DFT results

According to DFT-LDA, the (11-20) surface of Li4BaBi2 in R-3m (12.1 Å film) has an ionisation energy of 3.56 eV.
According to HISS+SOC, the (11-20) surface of Cs2SiH6 in P-3m1 (8.6 Å film) has an E_vac − E_CBM of 1.75 eV.
According to r²SCAN, the (010) surface plane of strontium calcium oxide SrCaO4 in C2/m, monoclinic (thickness t = 7.1 Å) has an ionisation energy of 3.77 eV.
According to TM, BaSr3La2O6 in C2 (remark: doubtful: it includes the strain energy of another functional's geometry) has an energy relative to the composition-weighted average of Ba2LaO3 and Sr2LaO3 in their Immm forms of 5.527 meV/atom.
At the AM05 level, the (010) surface plane of Ti2Cu3Al intermetallic in Cmmm, orthorhombic (thickness t = 19.0 Å) shows a DOS within ~0.2 eV of E_F of 0.915 states/eV per atom, a spin polarization ratio near the Fermi energy of 5.16 % and a maximum atom-resolved spin moment of 0.540 μ_B.
At the GGA-PBEsol level, a neutral Sc antisite on the Ni site in Sc4Ru2NiGa intermetallic in R-3m, rhombohedral (pure-element reservoirs, 32-atom supercell) shows a ΔE_f of 1.86 eV.
At the r²SCAN level, a neutral O vacancy in TiRuO3 in R-3 (40-atom cell, from the pure elements) shows a ΔE_f of 4.05 eV.
According to GGA-PBEsol, the (100) surface of YCo2Ga2 in P4/nmm (8.1 Å film) has a surface energy of 1.61 J m-2.
At the vdW-DF-cx level, the (100) surface of Ca2LaIr in Pnma (7.5 Å film) shows a DOS within ~0.2 eV of E_F of 0.829 states/eV per atom.
At the GGA-PBEsol level, a neutral Ag vacancy (site 2 of 3) in silver tantalum niobium sulfide Ag6TaNbS8 in P-4m2, tetragonal (pure-element reservoirs, 32-atom supercell) shows a ΔE_f of 1.04 eV.
At the r²SCAN level, the (101) surface plane of Y3ScAg2 intermetallic in P4/mmm, tetragonal (thickness t = 17.0 Å) shows a surface energy of 1.17 J m-2.
At the r²SCAN level, the (001) surface plane of rhodium indium selenide Rh4InSe8 in F-43m, cubic (thickness t = 15.8 Å) shows a surface energy of 0.36 J m-2.
At the DFT-LDA level, Fe5Al3 intermetallic in Cmmm, orthorhombic shows an average volume per atom of 10.8 Å³/atom.
At the GGA-PBEsol level, the lanthanum zinc germanide LaZnGe in Cmcm, orthorhombic shows an average volume per atom of 22.3 Å³/atom.
At the HSE level, N on the O site (next to 2 La, 1 Lu and 1 Y) in lanthanum yttrium lutetium oxide La3Y2LuO9 in P3m1, trigonal (3.7% N doping) shows a theoretical widest gap in the density of states around E_F of 2.675 eV, a theoretical energy gap between occupied and unoccupied states of 2.675 eV, a total spin magnetic moment of the cell of 1 μ_B and a maximum atom-resolved spin moment of 0.766 μ_B.
At the r2SCAN+rVV10 level, a neutral Ge vacancy (site 3 of 3) in Ge4SSe7Sn4 in Pm, monoclinic (supercell of 32 atoms) shows an avg. 1NN radial relaxation around the defect (+ outward, − inward) of -0.032 Å and a maximum host-atom displacement Δr_max of 0.271 Å.
According to PET-MAD-S 1.6 (machine-learned potential), the (001) surface plane of molybdenum palladium nitride Mo3Pd2N in P4132, cubic (thickness t = 5.1 Å) has a surface energy of 2.83 J m-2.
According to GGA-PBEsol, the (010) surface of Pb4SnS4Se in Cm (8.4 Å film) has a surface energy of 0.33 J m-2.
According to LDA (VWN), merenskyite (PdTe2) has a DOS within ~0.4 eV of E_F of 0.500 states/eV per atom.
According to r2SCAN+rVV10, Pd2PtAl intermetallic in P4/mmm, tetragonal (remark: doubtful: it includes the strain energy of another functional's geometry) has an energy relative to the composition-weighted average of Pt3Al and Pd3Al in their Pm-3m forms of -5.092 meV/atom.
At the GGA-PBEsol level, Fe substituting for Ni in CoNiAl6 in P-6m2 (1 in 4) shows a DOS within ~0.4 eV of E_F of 0.298 states/eV per atom.
At the GGA-PBEsol level, S7SeY4 in P1, triclinic shows a static relative permittivity of 12.3.
At the HSE level, the (100) surface plane of strontium lanthanum gallium oxide SrLaGaO4 in I4mm, tetragonal (thickness t = 7.7 Å) shows an ionisation energy of 5.51 eV.
According to r²SCAN, Tl on the Cd site (site 1 of 5) in Cd5STe4 in Cm, monoclinic (1 of 15 replaced) has a lattice parameter along the a axis of 7.917 Å, a cell parameter along the b axis of 4.570 Å, a lattice constant c of 18.86 Å, an average distance from the dopant site to its 4 nearest neighbors of 2.915 Å and an atomic volume change ΔΩ/Ω_0 of 1.608 %.